Crystal; Space group; System; Functional; Remark; Result
C; Fd-3m; interstitial O, charge 0, C2 symmetry, local vibrational mode: the highest of 2 found about its light atoms, an asymmetric C-O-C stretch; RPBE at r²SCAN's lattice; -; harm. freq. 1901 cm-1
amorphous SiO₂ with 4.1 OH per 100 Å² of surface; -; reaction O-H* + Ta(NtBu)(NMe2)3 → O-Ta(NHtBu)(NMe2)3* (Ta(NtBu)(NMe2)3 = (tert-butylimido)tris(dimethylamido)tantalum), cell footprint 1.45 nm², gas pressure set to 10 Pa; transition-state theory on rev-vdW-DF2//r²SCAN+rVV10; "this method missed its lab check on sticking probabilities; no saddle was found; one patch of a glass that a learned potential made; the reference surface relaxed to a lower form; the slab has a lower form"; log10 of forward reaction events per site per second at 250 °C, disregarding the reverse reaction 4.1
single W adatom on hydroxylated α-Al2O3(0001), with 15.3 bridging OH per nm²; -; no reaction with the surface; rev-vdW-DF2; the same calculation in r2SCAN+rVV10 missed its lab check; binding energy relative to the free atom (positive = bound) 1.26 eV
otherwise H-terminated GaN(0001) with one Al atom substituted at the nearest equivalent top-layer site not bonded to the reaction site; -; "reaction NH3(g) + CH3* → NH2* + CH4(g) (exchange with a surface group; the molecule's H atom bonds to the surface group's C atom, and the rest of the molecule stays on the surface) at a surface Ga atom, 75% H coverage of the top-layer atoms, H bonded to a neighbouring Ga, lateral cell area 1.05 nm²"; r²SCAN+rVV10; not checked against measurements; "barrier height referenced to the adsorbed state 1.53 eV; energy of the transition state above the separated reactants -0.50 eV; reverse reaction barrier relative to the adsorbed product state 0.20 eV"
[In(H₂O)₆]³⁺(aq) + C₃H₂O₄²⁻(aq) ⇌ [In(C₃H₂O₄)(H₂O)₄]⁺(aq) + 2 H₂O; -; ligand, in any protonation state: malonate; PBE0-D3(BJ)/SMD//B3LYP-D4 with no outer waters; "the same calculation in ωB97M-V/SMD missed its lab check; the method's mean absolute error on like measurements is 8.8 log units"; log10 of the association constant at 25 °C 21.0
reaction 2 Ni(dmap)2(g) + 2 SiCl4(g) → Ni2Si(s) + 2 CH3N(CH3)CH2C(CH3)O(g) + 2 CH3NCH2(g) + SiCl2(g) + 3 C2H2(g) + 6 HCl(g) + 2 H2O(g); -; dmap: 1-dimethylamino-2-propoxide; ωB97M-V with measured sublimation enthalpies and rev-vdW-DF2's formation energy of the solid; this method missed its lab check; ΔrH(298 K) 13.78 eV
Ta_Nb at the 180° (112̄0) DW in R3c-LiNbO₃; -; Y wall, defect charge 0 e, site (0, 0, 0) of the paraelectric rhombohedral parent cell, A_wall = 82 Å² per defect; r²SCAN+rVV10; -; "min. Ta bond length (most stable DW site) 1.90 Å; Bader partial charge of the tantalum atom at its most favorable site at the domain wall 3.04 e; smallest Ta bond length, lower-energy domain 1.89 Å; QTAIM (Bader) net charge of Ta in its favored domain 3.02 e"
Si(100)-(2×1) with one OH and one H on each dimer, all OH on the same side of the dimer row, after replacing 1.7 OH per nm² by F; -; reaction OH(surface) + 1/2 F2(g) → F(surface) + 1/2 O2(g) + 1/2 H2(g), in-plane supercell area: 1.18 nm2; r²SCAN+rVV10; this method missed its lab check on metals; average reaction energy from zero to this coverage -0.69 eV
wurtzite GaN with 8.33% Mg and 4.17% Ta on the cation sublattice; -; σ = 0, single SQS configuration, Ga₄₂Mg₄Ta₂N₄₈; LDA; not checked against measurements; "ε11^S (static, ⊥ c) 10.04; c-axis static dielectric constant, strain-clamped 11.19"
gas-phase reaction Ga(iBu)3 → Ga(iBu)2 + iBu; -; -; CCSD(T)//PBE0-D3(BJ); not checked against measurements; DH_298 (bond dissociation enthalpy) 310.0 kJ/mol
Ru in the Σ = 5 (210) symmetric tilt boundary of fcc Cu, tilt axis [001]; -; substitutional solute on the Cu site, 7.0 atoms nm⁻²; r²SCAN + Landauer transport; "this method missed its lab check on pure metals' clean boundaries; what a magnetic solute adds depends strongly on the functional; the functionals differ on the solute's moment; may not be converged"; "spin-up specific resistance 0.790 fΩ m²; spin-down resistance-area product 1.95 fΩ m²"
gaseous RhMe(CO)4; -; name: tetracarbonyl(methyl)rhodium; ωB97X-D3(BJ); -; "stockholder (Hirshfeld) charge on Rh 0.21 e; methyl ligand charge (Hirshfeld) -0.15 e; algebraically smallest Hirshfeld charge of an individual carbon monoxide ligand -0.02 e; highest net charge on an individual carbonyl ligand from Hirshfeld population analysis 0.00 e"
gas-phase reaction cyclo[C(CH3)CH2CH2CH2CH2CH] → cyclo[C(CH3)CHCH2CH2CH2CH] + H; -; -; ωB97M-V//PBE0-D3(BJ); not checked against measurements; ΔrH(298 K) 355.6 kJ/mol
wurtzite AlN with Be on 12.5% of the cation sites and Ti on 12.5% of the cation sites; -; stress-free, one quasi-random Al36Be6Ti6N48 cell; r²SCAN+rVV10; -; "ECN(Al) 4.0; average bond distance of Al to its bonded neighbors 1.885 Å; ECN(Ti) 3.9; average bond distance of Ti to its bonded neighbors 1.914 Å; ECN(Be) 3.9; average bond distance of Be to its bonded neighbors 1.815 Å"
gaseous IrCl(CO)3⁻; -; doublet, anion of: tricarbonylchloroiridium; ωB97X-D3(BJ); -; largest C–Ir–Cl bond angle 168 deg
am-Ga₂O₃; -; "O atom (bonded to 3 Ga; 2.77 Å from the defect) at an O vacancy holding two H (charge +2; as one H on metal and a hydroxyl; the missing O was bonded to 3 Ga; nearest metals Ga at 1.8 Å, Ga at 1.8 Å, Ga at 2.6 Å, Ga at 3.1 Å and Ga at 3.5 Å)"; r2SCAN; "not checked against measurements; a learned potential made the glass; without the cell's charged background, about 0.2 eV higher per unit of positive charge; with the core hole its sign may differ"; "initial-state ΔBE(O 1s) vs. the O mean in the defect-free film 0.43 eV; defect-induced initial-state shift in the O 1s binding energy of the same atom 0.23 eV"
surface decomposition of Ru(CH₂CHCH₂)* to Ru* + CH₂CHCH₂* over Ru(0001); -; -; rev-vdW-DF2; this method puts whole depositions too far uphill; reaction energy relative to isolated adsorbed species, without coadsorbate interactions -0.08 eV
surface reaction CH₃NH₂_ads → CH₃_ads + NH₂_ads on C54 TiSi₂(111), Si termination; -; -; optB88-vdW//rev-vdW-DF2; not checked against measurements; reaction energy relative to isolated adsorbed species, without coadsorbate interactions -0.63 eV
EtCOOH adsorbed on bare CoSi2(111), ending in a Si-Co-Si trilayer; -; coverage 0.91 per nm², intact; r²SCAN+rVV10; at best metastable, as a reacted form is lower in r2SCAN+rVV10; "slab deformation energy 0.06 eV; adsorbate deformation energy 0.31 eV; adsorbate-surface interaction energy E_int at the adsorbed geometry -1.47 eV; change in nonlocal dispersion energy on adsorption -0.30 eV"
a-InGaZnO₄ (cooling rate 270 K/ps); -; "O atom (bonded to 2 In and 1 Ga; 3.67 Å from the defect) at an O vacancy (charge +2; the missing O was bonded to 1 In and 3 Zn; nearest metals Zn at 1.9 Å, Zn at 2.1 Å, In at 2.6 Å, Zn at 2.9 Å and Ga at 3.3 Å)"; r2SCAN; "such values missed their lab check; a learned potential made the glass; includes a lasting rearrangement of the glass"; "¹⁷O C_Q 4.39 MHz; asymmetry ηQ of the quadrupole coupling tensor 0.70"
bare Pt(111); -; "reaction Hf(NMe2)4 → Hf(NMe2)3* + NMe2* (Hf(NMe2)4 = tetrakis(dimethylamido)hafnium) at a full inhibitor layer of 3-hexyne (bound by hexyne → C6H9* + ½ H2; 3.0 per nm²), less one molecule per cell,, 1.67 nm² cell, gas at 10 Pa"; transition-state theory on r²SCAN+rVV10; "not checked against measurements; an unconfirmed saddle; with estimated vibrations"; "log10 of the prefactor of the reaction from the adsorbed state in s⁻¹ at 250 °C 7.9; log10 of the forward rate constant from the adsorbed state (s⁻¹) at 250 °C -7.9"
an extra Zn atom in amorphous LaAlO3; -; charge 0, mean over cells' lowest sites; r2SCAN; "not checked against measurements; a learned potential made the glass"; "dissolution energy relative to bulk Zn 1.58 eV; solution energy referenced to the isolated Zn atom 0.10 eV"
one Br atom filling a monovacancy 3.9 Å beneath the Pd(100) surface; -; -; rev-vdW-DF2; -; "height h of Br above the top atoms of the bare surface -3.74 Å; Br displacement from the ideal lattice site 0.15 Å; r(Br–nearest Pd) 2.74 Å; QTAIM charge of Br -0.07 e; largest shift in a host atom's position 0.10 Å"
the reaction SiI3* → SiI2* + I* on Co/Si-terminated CoSi(100) precovered with 7.7 O per nm²; -; 1.17 nm² cell; rev-vdW-DF2; "this method missed its lab check on clean surfaces' barriers; the surface itself rearranges; the layer rearranges into a lower form than its reference; the layer rearranges into a higher form than its reference, and a lower one may exist; the layer has a lower arrangement that the search missed; the saddle has no imaginary mode on a rigid slab"; ETS − E(separately adsorbed products) 0.81 eV